First-principles data

## V5Zn [Cmmm]
r²SCAN results
D(E) averaged from about 0.4 eV below to about 0.4 eV above EF: 1.054 states/eV per atom

## Si3C [P3m1], at 6 gigapascals
r²SCAN results
D(E) averaged from about 0.4 eV below to about 0.4 eV above EF: 0.186 states/eV per atom